First-principles data

Y2NiF8 [C2/m] by HSE03 → net spin moment 0.18 μ_B/atom